Computed values

Crystal; Symmetry; System; Functional; Remark; Result
bare copper(111); -; "HfCl4 adsorbed on a full inhibitor layer of 1,3-dimethylimidazol-2-ylidene (bound by IMe → C5H7N2* + ½ H2; 3.4 per nm²), less one molecule per cell,, 1.48 nm² cell, gas at 10 Pa"; transition-state theory on rev-vdW-DF2//r²SCAN+rVV10; "not checked against measurements; with estimated vibrations"; log10(equilibrium coverage) of the molecularly adsorbed species at 250 °C, as a fraction of sites and with reactions neglected -6.2
free-standing (011) slab of polar orthorhombic (Pca21) Hf0.5Zr0.5O2 with 8 cation layers; -; polar axis c, Hf and Zr in alternate planes, with 1 × (Cl⁻ added on the positive face and H⁺ added on the negative face) per 37 Å² cell; LDA on r²SCAN+rVV10 geometries; "not checked against measurements; rough, as the bare film leaves this phase"; reaction energy relative to the bare film per pair of charges added to the surfaces, with uptake of HCl (negative if favorable) -1.643 eV
gas-phase reaction Ti(NMe2)4(NCMe) → Ti(NMe2)4 + MeCN; -; NCMe: acetonitrile; ωB97M(2)//PBE0-D3(BJ); "not checked against measurements; a ligand is only loosely held"; BDE at 298 K 18.9 kJ/mol
gaseous CH3Br; -; name: bromomethane; binary-encounter-Bethe (BEB) theory on Hartree-Fock orbitals with an ωB97M-V threshold; not checked against measurements; "total ionisation cross section σ_ion for 12 eV electrons 0.510 Å²; total ionisation cross section σ_ion for 15 eV electrons 1.50 Å²; total ionisation cross section σ_ion for 20 eV electrons 3.20 Å²; total ionisation cross section σ_ion for 30 eV electrons 5.44 Å²; total ionisation cross section σ_ion for 50 eV electrons 7.08 Å²; total ionisation cross section σ_ion for 70 eV electrons 7.27 Å²"
the reaction Ti(cyclo[CCHCHCHCH])(N(CH3)2)3* → Ti(N(CH3)2)3* + cyclo[CCHCHCHCH]* on N/Ti-terminated TiN(100); -; -; RPBE//rev-vdW-DF2; this method puts whole depositions too far uphill; reaction energy at infinite separation of the adsorbed species 0.79 eV
electron-impact fragmentation of HfCl(NH3) gas into the cation Hf(NH3)⁺ and the atomic anion Cl⁻; -; -; CCSD(T)//ωB97X-D3(BJ); "not checked against measurements; spin-contaminated"; thermochemical threshold Eth(0 K) 7.37 eV
α-cristobalite SiO2(101) surface with 4.9 single silanols/nm²; -; etch step (*O)3Si(NH2) + H2O(g) → (*O)2Si(NH2)(OH) + *OH (H2O breaking the Si-O back bond), 1.63 nm² cell; rev-vdW-DF2//r²SCAN+rVV10; r2SCAN+rVV10 missed its lab check on barriers; "activation energy from the adsorbed state 1.53 eV; transition-state energy minus the sum of the isolated reactant energies 1.00 eV; reverse activation barrier 0.39 eV"
CHOH on N-terminated ε-TaN(10-11); -; -; optB88-vdW//rev-vdW-DF2; "the same calculation in rev-vdW-DF2 missed its lab check; some starts fell apart, so it may be short-lived"; energy of formation from CH4(g), H2O(g) and H2(g) 0.34 eV
reaction SiCH3* + H* → CH4* + Si* on Si-terminated tetragonal MoSi2(112) precovered with 14.5 O per nm²; -; 1.24 nm² cell; harmonic transition-state theory on rev-vdW-DF2; "this method missed its lab check on clean surfaces' barriers; the surface itself rearranges; the layer rearranges into a higher form than its reference, and a lower one may exist; the layer has a lower arrangement that the search missed; may include a further rebuilding of the surface; the products may have a lower form, or attract"; log10 of the backward rate constant in site⁻¹ s⁻¹ at 300 °C and unit coverages 5.2
SiO2 on Si(111); -; "interstitial H (charge +1; 1.2 Å into the amorphous SiO2 from the interface; nearest its centre are H at 0.0 Å, O at 1.0 Å and Si at 2.3 Å) in a stack"; PBEsol on HSE06 geometries; "atoms' shifts narrowly missed their lab check; one small model of the interface; a lower structure may be missing"; "initial-state Si 2p binding energy shift due to the defect, for a single atom 3.5 Å from the defect centre 0.50 eV; initial-state contribution to the defect-induced Si 2p binding-energy shift ΔEB of an individual atom 3.7 Å from the defect center (algebraically lower of 2 distinct shifts at that distance) 0.46 eV; defect-induced initial-state Si 2p binding-energy shift for one atom 3.7 Å from the defect center (higher-valued of 2 site types at that distance) 0.68 eV"
an intermediate of the gas-phase oxidative addition Co(CO)2(NO) + Si2H6 → Co(SiH3)2(CO)2(NO); -; singlet, with both the old and the new bonds; r²SCAN-D4//ωB97X-D3(BJ); "not checked against measurements; spin-contaminated"; ΔH_298 with respect to the isolated reactants -100.6 kJ/mol
4H-carborundum; #186; F-F pair (F_i–F_i), 4H polytype, charge -1, spin 1/2, about Cs symmetry, nucleus: Si with 4 C at 1.89 Å, 3.04 Å from the atom with the most spin; HSE06; "this charge is never the stable one; the isotropic part lacks core polarization"; "isotropic ²⁹Si hyperfine parameter A_iso -14.1 MHz; anisotropic ²⁹Si hyperfine constant b (A∥ = a + 2b) -0.79 MHz"
amorphous-phase InGaZnO4; -; "H atom (neighbours In at 1.89 Å (which has 4 O), In at 1.98 Å (5 O); nearest O at 2.65 and 2.82 Å) at an O vacancy holding two H (charge 0; as two H on metals; the missing O was bonded to 2 In and 1 Zn; nearest metals In at 2.0 Å, In at 2.4 Å, Zn at 3.2 Å, Ga at 3.3 Å and Ga at 3.6 Å)"; r2SCAN; "such values missed their lab check, which had only other elements; a learned potential made the glass"; "C_Q(²H) 0.035 MHz; quadrupole asymmetry parameter η 0.77"
amorphous multicomponent oxide with In, Ga and Zn cations in a mole ratio of 5:1:3; -; "O atom (bonded to 3 In; to 3 In and 1 Ga without the defect; 3.00 Å from the defect) at an O vacancy holding two H (charge 0; as two H on metals; the missing O was bonded to 3 In and 1 Zn; nearest metals In at 1.9 Å, In at 2.5 Å, In at 2.5 Å, Zn at 2.6 Å and In at 3.6 Å)"; HSE06 on r²SCAN geometries; "such values missed their lab check; a learned potential made the glass"; ¹⁷O quadrupolar coupling constant C_Q 3.28 MHz
β-trisilicon tetranitride; -; H-Si pair (H_i–Si_N), charge 0, C1 but nearly Cs symmetry, local vibrational mode: the highest of 2, mainly a stretch of Si-H; r2SCAN; -; "ν_anh(0→1) of the uncoupled mode 2196 cm^-1; first overtone ν02 (anharmonic) 4334 cm^-1; anharmonic fundamental wavenumber with deuterium substituted for hydrogen 1590 cm^-1; anharmonic H/D frequency ratio 1.381; relative anharmonic correction to the harmonic frequency -2.7 %"
gaseous Cu(guan)2; -; guan: N,N'-diisopropyl-2-dimethylamidoguanidinato; PBE0-D3(BJ); -; "shortest Cu-N distance, centre to ligand 1.990 Å; largest Cu-N separation between central Cu and a ligand N 2.007 Å; IAO atomic charge at the Cu centre 1.14 e; QTAIM charge on the central Cu 1.05 e"